First-principles data

crystal & symmetry & system & method & remark & result \\
\hline
AuCuAl$_4$ & I422 & under uniaxial strain of -1% in the [001] direction & GGA-PBEsol & - & mean transverse strain ε$_{trans}$ 0.238 % \\
WN (tungsten mononitride) & P6$_3$mc & - & GGA-PBEsol & - & density of states within about 0.4 eV of the Fermi energy 0.371 states/eV per atom \\
PbO (lead(II) oxide) & - & two-dimensional (2D) nanosheet, keeping the SnO lattice & GGA-PBEsol & doubtful: it relaxed to a cell whose proportions differ from the given one's by over 8% & conduction band minimum below the vacuum level 2.64 eV \\
TiNbCN & R3m & - & GGA-PBEsol & - & a-axis lattice constant 3.060 Å; lattice constant c 15.11 Å; theoretical density 6.782 g/cm^3; avg. NN distance r$_{NN}$ 2.146 Å \\